1. additional beryllium atom in the amorphous SiO2 matrix, in the 0 charge state, mean over the most stable site of each cell: r2SCAN+rVV10 on r2SCAN geometries (remark: not checked against measurements; a learned potential made the glass) E_sol vs. bulk Be 0.22 eV, solution energy relative to a free Be atom -3.66 eV
2. vitreous HfSiO4, one N2 molecule, lowest-energy site in one cell, centered 2.97 Å from the nearest atom of the pristine glass, shortest contact N–O 2.84 Å: r2SCAN+rVV10 (remark: not checked against measurements; a learned potential made the glass) gas insertion energy E_ins (w.r.t. the free gas, negative for binding) -0.34 eV, ZPE correction to the solution energy 0.04 eV
3. additional lanthanum atom in the amorphous TaN matrix, initial guess: largest voids, structure relaxed, mean across sites: DFT (r2SCAN) (remark: not checked against measurements; a learned potential made the glass) E_sol vs. bulk La -0.23 eV
4. Cu interstitial in hydrogenated amorphous silicon carbonitride (a-SiCN:H, 21 at.% H), +2 charge state, Fermi level at the middle of the gap, averaged over supercells using the most stable site in each: r2SCAN+rVV10 on r2SCAN geometries (remark: not checked against measurements; the glass is a bond-switching model; the guest binds to a flaw of the glass in some cells; an electronic state is unsure; the glass settled further in some cells) E_sol vs. bulk Cu 3.17 eV, solution energy relative to a free Cu atom -0.96 eV
5. WSi2 (space group I4/mmm, No. 139), Ti atom occupying a W lattice site (Ti_W): DFT (r2SCAN) (remark: not checked against measurements; may not be converged with the cell's size) Ti impurity formation energy, referenced to bulk Ti and bulk W -0.31 eV
6. vitreous InGaZnO4, one H2O molecule, lowest-energy site in one cell, centered 2.05 Å from the nearest atom of the pristine glass, shortest contact H–O 1.31 Å: PBE0-D3(BJ) on r2SCAN+rVV10 geometries (remark: not checked against measurements; a learned potential made the glass; bonds of the glass change; for the intact gas, which may also react with the glass) gas insertion energy E_ins (w.r.t. the free gas, negative for binding) -0.26 eV
7. amorphous SiCN:H dielectric whose H atomic fraction is 39% (represented by Si36N22C28H54), one H2 molecule, most stable location in one simulation box, center-to-nearest-atom distance in undisturbed glass: 2.32 Å, shortest H···H contact: 2.29 Å: r2SCAN+rVV10 (remark: not checked against measurements; the glass is a bond-switching model) gas insertion energy E_ins (w.r.t. the free gas, negative for binding) -0.10 eV, ZPE correction to the solution energy 0.07 eV
8. additional lead atom in the amorphous SiO2 matrix, in the 0 charge state, mean over the most stable site of each cell: r2SCAN+rVV10 on r2SCAN geometries (remark: not checked against measurements; a learned potential made the glass) E_sol vs. bulk Pb 2.33 eV, solution energy relative to a free Pb atom -0.77 eV
9. additional copper atom in the amorphous TaB2 matrix, initial guess: largest voids, structure relaxed, mean across sites: PBEsol on r2SCAN geometries (remark: not checked against measurements; a learned potential made the glass) E_sol vs. bulk Cu 0.37 eV
10. amorphous SiBCN with 8 at.% H (Si28B24N54C8H10 model), one CO molecule, lowest-energy site in one cell, centered 3.12 Å from the nearest atom of the pristine glass, shortest contact C–H 2.69 Å: PBE0-D3(BJ) on r2SCAN+rVV10 geometries (remark: not checked against measurements; the glass is a bond-switching model; for the intact gas, which may also react with the glass) gas insertion energy E_ins (w.r.t. the free gas, negative for binding) -0.45 eV
11. extra Mg atom in densified amorphous SiO2, +2 charge state, Fermi level at the middle of the gap, averaged over supercells using the most stable site in each: PBEsol on r2SCAN geometries (remark: not checked against measurements; the glass is a bond-switching model) E_sol vs. bulk Mg -0.55 eV, solution energy relative to a free Mg atom -2.26 eV
12. TiC (space group Fm-3m, No. 225), Co atom occupying a C lattice site (Co_C), Δμi ≤ 0 and vacancy E_f ≥ 0 as the only bounds on the rich limits, no limits from other compounds: PBEsol on r2SCAN geometries (remark: not checked against measurements) Co impurity formation energy in the Ti-rich limit, referenced to bulk Co 3.20 eV, Co impurity formation energy in the C-rich limit, referenced to bulk Co 3.87 eV
13. additional niobium atom in the amorphous TaN matrix, initial guess: largest voids, structure relaxed, mean across sites: PBEsol on r2SCAN geometries (remark: not checked against measurements; a learned potential made the glass) E_sol vs. bulk Nb -0.19 eV
14. Mo2C (space group Pbcn), Ni on Mo's site: PBEsol on r2SCAN geometries (remark: not checked against measurements) Ni impurity formation energy, referenced to bulk Ni and bulk Mo 1.18 eV
15. VN (space group P-6m2, No. 187), Cu interstitial defect (Cu_i): optB86b-vdW on r2SCAN geometries (remark: not checked against measurements) impurity formation energy of Cu with μ_Cu = E_bulk(Cu) 8.60 eV
16. densified a-SiO2, one Xe atom, lowest-energy site in one cell, centered 2.41 Å from the nearest atom of the pristine glass, shortest contact Xe–O 2.92 Å: r2SCAN on r2SCAN+rVV10 geometries (remark: not checked against measurements; the glass is a bond-switching model) gas insertion energy E_ins (w.r.t. the free gas, negative for binding) 1.61 eV
17. CuAl2 (space group I4/mcm, No. 140), Ta atom occupying an Al lattice site (Ta_Al), Δμi ≤ 0 and vacancy E_f ≥ 0 as the only bounds on the rich limits, no limits from other compounds: RPBE on r2SCAN geometries (remark: not checked against measurements) Ta impurity formation energy in the Cu-rich limit, referenced to bulk Ta 0.29 eV, Ta impurity formation energy in the Al-rich limit, referenced to bulk Ta 0.52 eV
18. additional ruthenium atom in the amorphous ZrO2 matrix, +3 charge state, Fermi level at the middle of the gap, averaged over supercells using the most stable site in each: DFT (r2SCAN) (remark: not checked against measurements; a learned potential made the glass) E_sol vs. bulk Ru 1.76 eV, solution energy relative to a free Ru atom -4.51 eV
19. TiSi2 (space group Fddd, No. 70), W atom occupying a Ti lattice site (W_Ti), Δμi ≤ 0 and vacancy E_f ≥ 0 as the only bounds on the rich limits, no limits from other compounds: RPBE on r2SCAN geometries (remark: not checked against measurements) W impurity formation energy in the Ti-rich limit, referenced to bulk W 0.53 eV, W impurity formation energy in the Si-rich limit, referenced to bulk W -1.02 eV
20. interstitial Cu in organosilicate glass (SiCOH) with a CH3/Si ratio of 2/3, -1 charge state, Fermi level at the middle of the gap, averaged over supercells using the most stable site in each: DFT (r2SCAN) (remark: not checked against measurements; the glass is a bond-switching model) E_sol vs. bulk Cu 4.10 eV, solution energy relative to a free Cu atom 0.20 eV
21. an extra Ru atom in amorphous LaAlO3, charge +3, Fermi level at mid-gap, mean over cells' lowest sites: PBEsol on r2SCAN geometries (remark: not checked against measurements; a learned potential made the glass) E_sol vs. bulk Ru 3.70 eV, solution energy relative to a free Ru atom -4.07 eV
22. RuTi (space group Pm-3m, No. 221), Mo atom occupying a Ru lattice site (Mo_Ru): DFT (r2SCAN) (remark: not checked against measurements) Mo impurity formation energy, referenced to bulk Mo and bulk Ru 1.15 eV
23. amorphous SiOCN with 11 at.% H (Si40O40N18C10H14 model), one CO2 molecule, lowest-energy site in one cell, centered 2.85 Å from the nearest atom of the pristine glass, shortest contact O–H 2.18 Å: PBE0-D3(BJ) on r2SCAN+rVV10 geometries (remark: not checked against measurements; the glass is a bond-switching model; for the intact gas, which may also react with the glass) gas insertion energy E_ins (w.r.t. the free gas, negative for binding) -0.49 eV
24. WC (space group P-6m2, No. 187), Mn atom occupying a W lattice site (Mn_W), Δμi ≤ 0 and vacancy E_f ≥ 0 as the only bounds on the rich limits, no limits from other compounds: PBEsol on r2SCAN geometries (remark: not checked against measurements) Mn impurity formation energy in the W-rich limit, referenced to bulk Mn 1.09 eV, Mn impurity formation energy in the C-rich limit, referenced to bulk Mn 0.60 eV
25. vitreous AlN, one H2O molecule, lowest-energy site in one cell, centered 1.77 Å from the nearest atom of the pristine glass, shortest contact H–N 1.47 Å: rev-vdW-DF2 on r2SCAN+rVV10 geometries (remark: not checked against measurements; a learned potential made the glass; bonds of the glass change; for the intact gas, which may also react with the glass) gas insertion energy E_ins (w.r.t. the free gas, negative for binding) 1.74 eV
26. Ti3SiC2 (space group P63/mmc), Co on Ti's site, the lowest of the inequivalent sites: optB86b-vdW on r2SCAN geometries (remark: not checked against measurements) Co impurity formation energy, referenced to bulk Co and bulk Ti 2.67 eV
27. extra K atom in porous organosilicate glass (SiCOH) with two methyl groups to three Si, in the 0 charge state, mean over the most stable site of each cell: r2SCAN+rVV10 on r2SCAN geometries (remark: not checked against measurements; the glass is a bond-switching model; charge or spin leaves the guest in some cells) E_sol vs. bulk K 0.27 eV, solution energy relative to a free K atom -0.65 eV
28. additional magnesium atom in the amorphous Al3O3N matrix, +2 charge state, Fermi level at the middle of the gap, averaged over supercells using the most stable site in each: DFT (r2SCAN) (remark: not checked against measurements; a learned potential made the glass; the glass settled further in some cells) E_sol vs. bulk Mg -1.12 eV, solution energy relative to a free Mg atom -2.83 eV
29. added La atom in a-Si:H (H content 10 at.%), +3 charge state, Fermi level at the middle of the gap, averaged over supercells using the most stable site in each: HSE06 on r2SCAN geometries (remark: not checked against measurements; a learned potential made the glass; the glass settled further in some cells) solution energy relative to a free La atom -4.73 eV
30. additional hafnium atom in the amorphous Ti37Al27C36 matrix, initial guess: largest voids, structure relaxed, mean across sites: RPBE on r2SCAN geometries (remark: not checked against measurements; a learned potential made the glass) E_sol vs. bulk Hf -0.25 eV
31. Pd2Si (space group P-62m, No. 189), fluorine trapped by the silicon vacancy, the lowest of the inequivalent Si sites, F next to 1 Si, host Si displaced off the lattice sites, including the vacancy's formation, F taken from HF with release of H2, removed Si referred to the pure element: r2SCAN+rVV10 on rescaled r2SCAN geometries (remark: not checked against measurements) heat of solution without zero-point correction 3.29 eV, solution energy including r2SCAN zero-point energy 3.22 eV
32. Cu interstitial in hydrogenated amorphous silicon carbonitride (a-SiCN:H, 39 at.% H), +2 charge state, Fermi level at the middle of the gap, averaged over supercells using the most stable site in each: HSE06 on r2SCAN geometries (remark: not checked against measurements; the glass is a bond-switching model; an electronic state is unsure; the glass settled further in some cells) solution energy relative to a free Cu atom 1.27 eV